Computed values

When ZnGeO3 in Amm2 is calculated with HSEsol, the calculated band-gap energy is 3.20 eV.
We ran HSE06 on ScRhNiGa in F-43m and found that its calculated band-gap energy is 0.00 eV.
We ran r2SCAN on InGaTe5 in I-4 and found that its calculated band-gap energy is 1.31 eV.
When VZn in P21/m (on the lattice of VCu) is calculated with optPBE-vdW, the calculated band-gap energy is 0.00 eV.
We ran HSE12s on Na3HgF6 in R3 (at 4 GPa) (remark: doubtful: a missing or small moment may come from starting with too little spin, or none) and found that its calculated band-gap energy is 0.00 eV.
When Ga5P2As2Sb in I-4m2 (on the lattice of In5P2As2Sb) is calculated with LDA, the calculated band-gap energy is 0.00 eV.
We ran HSE06 on RbKBaSrI6 in R3 and found that its calculated band-gap energy is 5.05 eV.
We ran HSE06 on BaSrAu4Ag2Zn4 in C2/m (under 3 GPa) and found that its calculated band-gap energy is 0.00 eV.
When YWN3 in P21/m is calculated with B3PW91, the calculated band-gap energy is 2.71 eV.
We ran HSE06 on Y2CuAgSe4 in Cm and found that its calculated band-gap energy is 2.32 eV.
We ran HSE06 on gamma-Ni2SiO4 ((111) in-plane biaxial strain of -1.5%) and found that its calculated band-gap energy is 4.62 eV.
When TiNbWAl in P4mm (at 5 GPa) is calculated with vdW-DF3-opt2, the calculated band-gap energy is 0.00 eV.
We ran HISS on CsKGeCl6 in F-43m and found that its calculated band-gap energy is 4.05 eV.
When CsPdBr3 in C2/m is calculated with HSE06, the calculated band-gap energy is 2.59 eV.
We ran HSE06 on PdPt2Te3Se3 in R3 and found that its calculated band-gap energy is 0.00 eV.
We ran HSE06 on CdZnIn4O8 in R3m and found that its calculated band-gap energy is 2.11 eV.